compound; system; method; remark; result
gas-phase reaction Al(dmap)I2 → Al(dmap)I + I; dmap: 1-dimethylamino-2-propoxide; ωB97M(2)//PBE0-D3(BJ); not checked against measurements; reaction enthalpy at 298 K 370.0 kJ mol⁻¹
gas-phase formation of ZnHCl and AlH2Cl from ZnCl2 and AlH3 via ligand exchange; -; CCSD(T)//ωB97X-D3(BJ); not checked against measurements; enthalpy of reaction at 298 K -47.7 kJ mol⁻¹
oxidative addition reaction PtCl2(CO)2 + HCl → PtHCl3(CO)2 in the gas phase; -; PW6B95-D3(BJ)//ωB97X-D3(BJ); the same calculation in ωB97M-V missed its lab check on transition metals' reaction enthalpies; enthalpy of reaction at 298 K 123.5 kJ mol⁻¹
the gas-phase reaction P(NEt2)3 → P(NHEt)(NEt2)2 + C2H4; -; PBE0-D3(BJ); not checked against measurements; "reaction enthalpy at 298 K 86.2 kJ mol⁻¹; reaction entropy at 298 K and 1 bar 180 J/(mol K)"